Calculated properties

A (001) slab of barium tin oxide (Ba4Sn3O10) (Cmce, orthorhombic) (top layer a half layer of O, then O) was studied in r²SCAN, where its surface energy equals 0.8 J m-2.